formula, space group, method, K 3p electron count per atom (filled states), mean energy of the filled potassium 3p states measured from the valence band edge [eV], Sn 5s electron count per atom (filled states), mean energy of the filled tin 5s states measured from the valence band edge [eV], Sn 5p electron count per atom (filled states), mean energy of the filled tin 5p states measured from the valence band edge [eV]
orthorhombic K₄SnO₃, "Pbca, orthorhombic", r2SCAN, 5.9, -13.90, 1.2, -5.10, 1.5, -2.35